{"compound": "GaBO2S", "space_group": "Ima2", "method": "GGA-PBEsol", "average electron effective mass [m0]": 0.36}